Simulation summary

r2SCAN+rVV10 gives a freestanding ZrO2 membrane with (-111) faces and 6 cation layers, derived from the monoclinic P21/c polymorph (2 H2O per face per 44 Å² cell, with 2 La substituting Zr and 1 O vacancy in the same cell, dopants in the first cation layer) (remark: this method missed its lab check; includes a lasting rearrangement of the host) an energy change on moving La from the middle of the film to the given site (negative if favorable) of -1.087 eV per La.